short-circuited IrO2(100)/Hf0.5Zr0.5O2(001)/IrO2(100) capacitor with a polar Pca2_1 film and O-terminated electrodes, 8 cation planes thick, ordered alloy, rutile IrO2 strained to fit the film, abrupt single-domain model, polarization counted from cubic fluorite, with 1/2 O removed for each outermost cation at its top interface, polarized away from the top interface by PBEsol on r2SCAN+rVV10 geometries (remark: not checked against measurements; the reference film became distorted at an interface; includes any change in the interface's reconstruction) -> uncorrected oxygen removal energy at the stoichiometric interface with respect to O2 at 0 K 2.67 eV per O removed